Calculated properties

[DFT-PBEsol] GeSi8C in R3m, +1.5% biaxial strain in the (10-10) plane: DOS within ~0.2 eV of EF = 0.088 states/eV per atom, ΔE vs. the undeformed cell = 5.184 meV atom⁻¹, direction-averaged in-plane stress σip (positive for tension) = 2.987 GPa